Simulation summary

MgLa2Y (C2/m), (100) surface, 10.5 Å film by HSE06 (remark: doubtful) → density of states within about 0.2 eV of the Fermi energy 0.989 states/eV per atom
Ir4PtAl5 (110) (#123), thickness t = 6.2 Å by r2SCAN → density of states within about 0.2 eV of the Fermi energy 0.544 states/eV per atom
PdAu2Al6 (001) (#71), thickness t = 12.6 Å by r2SCAN → density of states within about 0.2 eV of the Fermi energy 0.372 states/eV per atom
Co3PdNi2 (P-6m2), (11-20) surface, 7.6 Å film by r2SCAN → density of states within about 0.2 eV of the Fermi energy 0.934 states/eV per atom, spin polarization ratio near the Fermi energy -66.80 %, maximum local spin moment 2.193 μB
Pd2AuAg2In2 (100) (#12), thickness t = 9.1 Å by HSE03 → density of states within about 0.2 eV of the Fermi energy 0.352 states/eV per atom
Pt7Ag5 (C2/m), (001) surface, 6.9 Å film by v2-sregTM → density of states within about 0.2 eV of the Fermi energy 0.762 states/eV per atom
Pd6CuZn2 (100) (#69), thickness t = 4.0 Å by vdW-DF-cx → density of states within about 0.2 eV of the Fermi energy 0.761 states/eV per atom
Nb3VGa2C2 (P3m1), (11-20) surface, 7.7 Å film by HSE06 → density of states within about 0.2 eV of the Fermi energy 0.496 states/eV per atom